DFT results

Formula, System, Functional, Remark, Estimated outward kinetic energy Ek retained by the sulfur atom after ejection by a recoil of 7.263 eV [eV], Estimated outward kinetic energy Ek retained by the sulfur atom after ejection by a recoil of 7.677 eV [eV], Estimated outward kinetic energy Ek retained by the sulfur atom after ejection by a recoil of 8.577 eV [eV]
"GaAs(100)-(2×2), ending in As-S pairs", "recoil ejection of S from the surface, S launched straight out along the surface normal, 2×S-Ga + 1×S-As bonds, 0.35 Å under the highest atom, A = 1.28 nm², T = 0 K", r²SCAN molecular dynamics, not checked against measurements, 0.38, 1.05, 2.15